First-principles data

r²SCAN gives an O atom (bonded to 3 In and 1 Ga; 2.92 Å from the defect) at an O vacancy holding one H (charge +1; as H on metal; the missing O was bonded to 2 In, 1 Ga and 1 Zn; nearest metals Ga at 1.8 Å, In at 2.2 Å, In at 2.3 Å, Zn at 2.4 Å and In at 3.6 Å) in InGaZnO4 quenched into the amorphous state at 270 K ps⁻¹ (remark: not checked against measurements; a learned potential made the glass; without the cell's charged background, about 0.2 eV higher per unit of positive charge; with the core hole its sign may differ) an O 1s binding energy shift in the initial-state approximation, relative to the O mean in the pristine film of 0.04 eV and an initial-state ΔBE(O 1s) vs. the same atom without the defect of 0.09 eV.

r²SCAN gives an O atom (bonded to 2 Ga and 1 Zn; 2.74 Å from the defect) at an O vacancy (charge 0; the missing O was bonded to 1 Ga and 3 Zn; nearest metals Ga at 1.6 Å, Zn at 1.6 Å, Zn at 1.9 Å, Zn at 2.5 Å and Zn at 3.3 Å) in a-In–Ga–Zn–O with cation ratio In:Ga:Zn = 1:3:6 (remark: not checked against measurements; a learned potential made the glass; with the core hole its sign may differ) an O 1s binding energy shift in the initial-state approximation, relative to the O mean in the pristine film of -0.26 eV and an initial-state ΔBE(O 1s) vs. the same atom without the defect of -0.07 eV.

r²SCAN gives an O atom (bonded to 2 Ga and 1 Zn; 3.76 Å from the defect) at interstitial H (charge +1; as a hydroxyl; nearest metals Ga at 2.3 Å, Zn at 2.5 Å, Zn at 2.9 Å, In at 3.0 Å and In at 3.1 Å) in a-In–Ga–Zn–O with cation ratio In:Ga:Zn = 2:2:1 (remark: not checked against measurements; a learned potential made the glass; without the cell's charged background, about 0.2 eV higher per unit of positive charge; with the core hole its sign may differ) an O 1s binding energy shift in the initial-state approximation, relative to the O mean in the pristine film of -0.16 eV and an initial-state ΔBE(O 1s) vs. the same atom without the defect of -0.02 eV.

r²SCAN gives an O atom (bonded to 1 Ga and 2 Zn; 3.42 Å from the defect) at an O vacancy holding one H (charge -1; as H on metal; the missing O was bonded to 2 Ga and 2 Zn; nearest metals Ga at 1.5 Å, Ga at 1.6 Å, Zn at 1.9 Å, Zn at 2.4 Å and Zn at 2.9 Å) in amorphous ternary oxide containing gallium and zinc in a mole ratio of 1 to 1 (remark: not checked against measurements; a learned potential made the glass; metals trap two of the electrons, and in HSE06 such forms are almost never as stable as charge +1; without the cell's charged background, about 0.2 eV higher per unit of positive charge; with the core hole its sign may differ) an O 1s binding energy shift in the initial-state approximation, relative to the O mean in the pristine film of -0.63 eV and an initial-state ΔBE(O 1s) vs. the same atom without the defect of -0.21 eV.